Crystal, Space group, System, Functional, Remark, Result
MnAg2SbSe4, Pmn21, "neutral Sb vacancy, 32-atom simulation cell, with respect to the elemental phases", PET-OMat-S (machine-learned potential), -, defect formation enthalpy ΔHf 1.55 eV
L12 Rh3Ti, -, "Hf-for-Ti substitution, 1 out of 8", DFT-PBEsol, -, DOS near EF (about ±0.4 eV) 0.880 states/eV per atom
AlGa2InP4, P3m1, "(11-20) face, 7.8 Å thick film", BLYP+D3(BJ), -, ionization energy 5.13 eV
BaFeRhP2, I-4m2, "neutral Rh-on-Fe antisite, 25-atom cell, from the pure elements", vdW-DF-cx, doubtful: it includes the strain energy of another functional's geometry, defect formation enthalpy ΔHf -0.59 eV
Al2In2PAs3, P3m1, "(11-20) face, 8.2 Å thick film", DFT-HSE06, -, surface formation energy 0.52 J m-2
Sn2GeSi9, P3m1, "neutral Si vacancy (site 3 of 9), 48-atom simulation cell, with respect to the elemental phases", DFT-HSE06, doubtful: it includes the strain energy of another functional's geometry, defect formation enthalpy ΔHf 2.49 eV
aluminum nitride, -, "Nb-for-Al substitution, 1 out of 24", PET-OMat-S+D3(BJ) (machine-learned potential), -, energy of substitution 3.74 eV
Sc2NbSi2, P4/mbm, "Hf substituting for Sc, 1 in 12", TM, doubtful: it includes the strain energy of another functional's geometry, energy of substitution -0.46 eV